r²SCAN0 predicts that cubic Ca2O6PbTi (No. 225) has a computed bandgap of 4.48 eV.
r²SCAN+rVV10 gives trigonal Cl2CuI2Sb (No. 156) (P = 3 GPa) a computed bandgap of 0.00 eV.
PBE+D3(BJ) gives trigonal NbSSe3Ta (No. 156) a computed bandgap of 0.00 eV.
TPSS predicts that trigonal Se has a computed bandgap of 0.95 eV. Experiment gives it a band gap of 1.8 eV (298 K).